- Bi2Ge3O9 [P63/m], Ge-site Ta (TaGe): the study of a defect in HSE06 (with r²SCAN's lattice and size correction) donor level below the CBM (HSE06) 1.00 eV, defect acceptor ionization energy E_A − E_V calculated with HSE06 3.63 eV, HSE06 ionization energy of the deepest defect level, measured from the nearer band edge 1.00 eV
- InAlO3 [P63/mmc]: r²SCAN depth of the hole polaron level 1.80 eV, stabilisation energy of the self-trapped hole relative to the delocalised hole 0.682 eV
- K6OI4 [R-3c]: r²SCAN r2SCAN electronic dielectric constant 2.75
- ErAgTe2 (102) surface [P-421m]: r²SCAN+rVV10 surface energy σ 0.60 J m-2
- Ti3WC4 (01-18) surface [R-3m]: RPBE RPBE ΔE_ads(*H) -0.17 eV, RPBE ΔE_ads(*N) 0.29 eV, RPBE adsorption energy difference E_ads(H) − E_ads(N) -0.46 eV
- ZrFeIr [Imma], neutral Fe monovacancy (VFe): r²SCAN vacancy-induced change in total magnetic moment 2.77 Bohr magnetons
- CoGaSn [F-43m], Ne interstitial (Ne_i): r²SCAN interstitial neon binding energy -2.91 eV, volume occupied by a single inserted Ne atom 13.5 Å³, net cell magnetic moment change ΔM for one added Ne atom 0.00 Bohr magnetons
- ordered Mg0.25Zn0.75Te [Pmn21]: r²SCAN+rVV10 ρ_calc 5.16 g/cm³, formation energy with respect to competing phases 17 meV atom⁻¹, E_coh per atom 2.75 eV/atom
- Hf36B [P-3m1], no spin: r²SCAN ρ_calc 13.17 g/cm³, E_coh per atom 6.44 eV/atom, D(E_F) 0.654 per eV per atom
- Pb7ZnTi12O32 [Cm]: HSE06+D3 cell volume per atom 13.3 Å^3/atom
- Mn2Co [I4/mmm]: r²SCAN bulk modulus B 122 GPa
- MnAlGe [Imm2]: r²SCAN shear modulus G 67 GPa, modulus of elasticity in tension 159 GPa